First-principles data

Al2NP (space group P3m1) by PBEsol (remark: doubtful: the result may have an error that comes from the set-up or the analysis) => mean first-shell distance at the Al site 2.119 Å
In3Al2PSb4 (space group R3m), on the lattice of In3Ga2PSb4 by PBE (remark: doubtful: the result may have an error that comes from the set-up or the analysis) => mean first-shell distance at the Al site 2.649 Å
Al6N5As (space group Cm) by r2SCAN => mean first-shell distance at the Al site 1.939 Å
NiPdAl2 (space group P2_1/m) by PBE => mean first-shell distance at the Al site 2.578 Å